First-principles data

InGaZnO4 with an amorphous structure, In atom (bonded to 5 O; 3.31 Å from the defect) at an O vacancy holding one H (charge -1; as H on metal; the missing O was bonded to 1 Ga and 2 Zn; nearest metals Zn at 1.9 Å, Ga at 2.0 Å, Zn at 2.1 Å, Ga at 2.6 Å and Zn at 2.9 Å) / DFT-r2SCAN (remark: such values missed their lab check, which had only other elements; a learned potential made the glass; metals trap two of the electrons, and in HSE06 such forms are almost never as stable as charge +1; includes a lasting rearrangement of the glass) / ¹¹⁵In quadrupolar coupling constant C_Q -137 MHz / electric-field-gradient (EFG) asymmetry η 0.55